CaLa<sub>4</sub>Se<sub>5</sub> (I4/m) | r2SCAN+rVV10 | ε′(633 nm) 0.19 | ε″(633 nm) 2.3
HfGa<sub>2</sub>Al (I4/mmm) | r²SCAN | ε′(633 nm) 17 | ε″(633 nm) 19
MgZn<sub>4</sub>In (F-43m) | r²SCAN | ε′(633 nm) -43 | ε″(633 nm) 15
Pd<sub>2</sub>Ag<sub>2</sub>Au<sub>7</sub> (Immm) | r²SCAN | ε′(633 nm) -7.0 | ε″(633 nm) 17